DFT results

1. Si-I, tin–fluorine complex (Sn_Si–F_i), charge 0, spin 1/2, about Cs symmetry, nucleus: Si with 4 Si at 2.33 to 2.37 Å, 3.22 Å from the atom with the most spin, mean of 2 alike: DD-PBE0 on HSE06 geometries (remark: this charge is never the stable one; probably depends on the cell's size; the isotropic part lacks core polarization) Si-29 contact hyperfine constant -26.0 MHz, ²⁹Si anisotropic HFCC A_aniso (A∥ = A_iso + 2A_aniso) 0.32 MHz
2. 4H-SiC (P63mc), F on C's site, 4H polytype, charge +2, spin 1/2, on the quasi-cubic site of C, about Cs symmetry, nucleus: Si with 3 C at 1.82 to 1.85 Å and 1 F at 1.87 Å, 3.52 Å from the atom with the most spin: DD-PBE0 on HSE06 geometries (remark: this charge is never the stable one; the isotropic part lacks core polarization) Si-29 contact hyperfine constant -16.3 MHz, ²⁹Si anisotropic HFCC A_aniso (A∥ = A_iso + 2A_aniso) -6.18 MHz
3. α-quartz SiO2 (P3221), C on Si's site next to interstitial H, charge 0, spin 1/2, about C1 symmetry, nucleus: Si with 4 O at 1.60 to 1.65 Å, 2.67 Å from the atom with the most spin: DD-PBE0 on HSE06 geometries (remark: this charge is never the stable one; the isotropic part lacks core polarization) Si-29 contact hyperfine constant -14.0 MHz, ²⁹Si anisotropic HFCC A_aniso (A∥ = A_iso + 2A_aniso) -1.83 MHz
4. β-Si3N4 (P63/m), interstitial Ta, charge +2, spin 3/2, about S6 symmetry, nucleus: Si with 4 N at 1.73 to 1.74 Å, 5.76 Å from the atom with the most spin, mean of 6 alike: DD-PBE0 on HSE06 geometries (remark: the isotropic part lacks core polarization) Si-29 contact hyperfine constant -0.32 MHz, ²⁹Si anisotropic HFCC A_aniso (A∥ = A_iso + 2A_aniso) -0.10 MHz